Calculated properties

Q: What does DFT (r2SCAN) give for Ir4Mn3Ni (space group Pmmm)?
A: The N(E_F) with SOC is 0.59 per eV per atom and the atomisation energy per atom including spin-orbit effects is 5.32 eV atom⁻¹.

Q: What does DFT (r2SCAN) give for Au2Ga4Na (space group Pnma)?
A: The N(E_F) with SOC is 0.24 per eV per atom.

Q: What does DFT (r2SCAN) give for AgAl3Au4Y2 (space group P-4m2)?
A: The N(E_F) with SOC is 0.55 per eV per atom.

Task: estimate the DFT (r2SCAN) result for AlSn2Y5 (space group I4/mcm).
Answer: N(E_F) with SOC 0.62 per eV per atom